Simulation summary

vacancy-compensated Sr-doped Pca2₁ ZrO2, Sr on 6.25% of cation sites and vacancies on 3.12% of O sites, (111) film at 0% biaxial strain, one quasi-random Zr30Sr2O62 cell by r2SCAN+rVV10 (remark: not checked against measurements) → direction-averaged clamped-strain static permittivity 25.5, static relative permittivity ε_r along the film normal at constant strain 26.7, mean electronic dielectric constant 4.92, static dielectric constant along the long a axis at fixed strain 22.2, static dielectric tensor component ε_22 at constant strain 25.6, ε_33^S (static, polar axis c) 28.8
cerium-doped tetragonal-phase ZrO2 (P42/nmc), doping level 9.38% of cation sites, stress-free, one quasi-random Zr29Ce3O64 cell by GGA-PBEsol (remark: the same calculation in r2SCAN+rVV10 missed its lab check) → direction-averaged clamped-strain static permittivity 46.9, smallest principal component of the clamped static dielectric tensor 22.4, intermediate principal low-frequency dielectric constant at constant strain, ionic plus electronic 55.8, largest principal static dielectric constant at fixed strain 62.5
tetragonal P42/nmc ZrO2 with Sc and Ta substituting 12.5% and 12.5% of the cations, respectively, stress-free, one quasi-random Zr24Sc4Ta4O64 cell by HSE (remark: the same calculation in r2SCAN+rVV10 missed its lab check; the tetragonal cell is distorted, and is tetragonal only on average) → direction-averaged clamped-strain static permittivity 47.4, smallest principal component of the clamped static dielectric tensor 19.4, intermediate principal low-frequency dielectric constant at constant strain, ionic plus electronic 44.5, largest principal static dielectric constant at fixed strain 78.2
a (001) superlattice of rutile TiO2 and SiO2, 2 and 1 cation planes in turn, stress-free, space group P21/c, the ideal rutile cell's axes a ≤ b, single domain at 0 K and fixed strain by GGA-PBEsol (remark: the same calculation in r2SCAN+rVV10 missed its lab check; undoped rutile TiO2 comes out much too soft) → mean static relative permittivity 54.9, out-of-plane ε_s 52.4, static dielectric tensor component ε_aa 60.2, total (electronic + ionic) dielectric constant along b 52.2, static k value in the c direction 52.4
tetragonal (P42/nmc) HfO2, clamped to the polar phase's (001) plane at -2% biaxial strain, in its own lowest orientation by GGA-PBEsol (remark: the same calculation in r2SCAN+rVV10 missed its lab check; functionals disagree widely) → direction-averaged clamped-strain static permittivity 79.5, out-of-plane static dielectric constant at fixed strain, with the fourfold axis along the film normal 17.6, smallest principal component of the clamped static dielectric tensor 17.6, intermediate principal low-frequency dielectric constant at constant strain, ionic plus electronic 85.0, largest principal static dielectric constant at fixed strain 136.0
perovskite cell of 4 SrTiO3 units with 1 of its titanium atoms replaced by zirconium, (111) film at +2% biaxial strain, space group P1, pseudocubic axes a ≤ b ≤ c, single domain at 0 K and fixed strain by GGA-PBEsol (remark: the same calculation in r2SCAN+rVV10 missed its lab check; a very soft mode makes the permittivity uncertain normal to the film; for one orientation of the dopants; the cell is polar, so this may be a frozen ferroelectric's response; omits the quantum motion that keeps real SrTiO3 non-polar) → mean static relative permittivity 75.0, static out-of-plane permittivity 81.8, static dielectric tensor component ε_aa 98.2, total (electronic + ionic) dielectric constant along b 78.5, static k value in the c direction 48.2
Ca-substituted rutile TiO2 (12-f.u. supercell, 1 Ca_Ti, 1 oxygen vacancy), lowest arrangement found, stress-free, space group Pm, the ideal rutile cell's axes a ≤ b, single domain at 0 K and fixed strain by r2SCAN+rVV10 with PBEsol's Born charges and ε∞ (remark: this method missed its lab check; the rutile cell is partly reconstructed; the rutile cell can't hold a distortion that may lower it; a very soft mode makes the permittivity uncertain along one axis; functionals disagree on whether it's polar; the cell is polar, so this may be a frozen ferroelectric's response; undoped rutile TiO2 comes out much too soft) → mean static relative permittivity 215, static dielectric tensor component ε_aa 112, total (electronic + ionic) dielectric constant along b 112, static k value in the c direction 422
monoclinic (P21/c) Hf0.5Zr0.5O2 with Ti on 6.25% of the cation sites, clamped to the polar phase's (111) plane at +3% biaxial strain, in its own lowest orientation, one quasi-random Hf15Zr15Ti2O64 cell by LDA (remark: not checked against measurements) → direction-averaged clamped-strain static permittivity 21.2, strain-clamped static relative permittivity normal to the film, long axis at about 55° and twofold axis at about 55° to the normal, which lies in the obtuse angle 21.4, mean electronic dielectric constant 5.42, smallest principal component of the clamped static dielectric tensor 16.7, intermediate principal low-frequency dielectric constant at constant strain, ionic plus electronic 22.4, largest principal static dielectric constant at fixed strain 24.3
tetragonal (P42/nmc) HfO2 with Al on 6.25% of the cation sites and compensating vacancies on 1.56% of the O sites, with the dopants filling adjacent cation planes in turn, normal to the polar phase's b axis, stress-free, Hf30Al2O63 cell by r2SCAN+rVV10 (remark: this method missed its lab check; the cell is held, and may deform if free; linear only in small fields) → direction-averaged clamped-strain static permittivity 40.3, smallest principal component of the clamped static dielectric tensor 20.2, intermediate principal low-frequency dielectric constant at constant strain, ionic plus electronic 41.4, largest principal static dielectric constant at fixed strain 59.4
charge-compensated Gd-doped tetragonal Hf0.5Zr0.5O2 (P42/nmc) with Gd on 6.25% of cation sites and vacancies on 1.56% of O sites, clamped to the polar phase's (001) plane at +3% biaxial strain, in its own lowest orientation, one quasi-random Hf15Zr15Gd2O63 cell by r2SCAN+rVV10 (remark: this method missed its lab check; the tetragonal cell is distorted, and is tetragonal only on average) → direction-averaged clamped-strain static permittivity 28.3, out-of-plane static dielectric constant (constant strain, c axis in plane) 28.7, smallest principal component of the clamped static dielectric tensor 22.8, intermediate principal low-frequency dielectric constant at constant strain, ionic plus electronic 30.0, largest principal static dielectric constant at fixed strain 32.1
coherent, periodic (111) multilayer of perovskite-phase SrTiO3 and LaAlO3, 2 and 2 cation planes in turn, stress-free, space group P1, pseudocubic axes a ≤ b ≤ c, single domain at 0 K and fixed strain by GGA-PBEsol (remark: the same calculation in r2SCAN+rVV10 missed its lab check; functionals give different space groups; the cell is polar, so this may be a frozen ferroelectric's response; omits the quantum motion that keeps real SrTiO3 non-polar) → mean static relative permittivity 44.9, out-of-plane ε_s 46.2, static dielectric tensor component ε_aa 44.8, total (electronic + ionic) dielectric constant along b 44.8, static k value in the c direction 45.3
anatase-type TiO2 with Ti-site co-doping by 2 Y and 1 Mo per 8 formula units, lowest arrangement found, stress-free, space group P1, the ideal anatase cell's axes a ≤ b, single domain at 0 K and fixed strain by LDA (remark: the same calculation in r2SCAN+rVV10 missed its lab check; the anatase cell is partly reconstructed; the cell is polar, so this may be a frozen ferroelectric's response) → mean static relative permittivity 45.4, static dielectric tensor component ε_aa 27.3, total (electronic + ionic) dielectric constant along b 92.5, static k value in the c direction 16.5
tetragonal (P42/nmc) HfO2 with Gd on 6.25% of the cation sites and compensating vacancies on 1.56% of the O sites, clamped to the polar phase's (001) plane at 0% biaxial strain, in its own lowest orientation, one quasi-random Hf30Gd2O63 cell by r2SCAN+rVV10 (remark: this method missed its lab check; the tetragonal cell is distorted, and is tetragonal only on average) → direction-averaged clamped-strain static permittivity 27.9, out-of-plane static dielectric constant (constant strain, c axis in plane) 30.3, smallest principal component of the clamped static dielectric tensor 19.9, intermediate principal low-frequency dielectric constant at constant strain, ionic plus electronic 27.8, largest principal static dielectric constant at fixed strain 36.1
polar orthorhombic (Pca21) Hf0.5Zr0.5O2 with Ca on 3.12% of the cation sites and compensating vacancies on 1.56% of the O sites, (001) film at -2% biaxial strain, one quasi-random Zr16Hf15CaO63 cell by r2SCAN+rVV10 (remark: not checked against measurements) → direction-averaged clamped-strain static permittivity 21.7, static relative permittivity ε_r along the film normal at constant strain 24.3, mean electronic dielectric constant 4.85, static dielectric constant along the long a axis at fixed strain 18.7, static dielectric tensor component ε_22 at constant strain 22.0, ε_33^S (static, polar axis c) 24.3
carbon-doped tetragonal-phase ZrO2 (P42/nmc), doping level 3.12% of cation sites, stress-free, one quasi-random Zr31CO64 cell by LDA (remark: the same calculation in r2SCAN+rVV10 missed its lab check; the cell is held, and may deform if free) → direction-averaged clamped-strain static permittivity 38.2, smallest principal component of the clamped static dielectric tensor 23.2, intermediate principal low-frequency dielectric constant at constant strain, ionic plus electronic 43.8, largest principal static dielectric constant at fixed strain 47.6
magnesium-doped TiO2 in the rutile phase (1 Mg replacing Ti, 1 Mg interstitial, 8-f.u. cell), lowest arrangement found, stress-free, space group P1, the ideal rutile cell's axes a ≤ b, single domain at 0 K and fixed strain by GGA-PBEsol (remark: the same calculation in r2SCAN+rVV10 missed its lab check; undoped rutile TiO2 comes out much too soft) → mean static relative permittivity 38.0, static dielectric tensor component ε_aa 29.5, total (electronic + ionic) dielectric constant along b 30.3, static k value in the c direction 54.3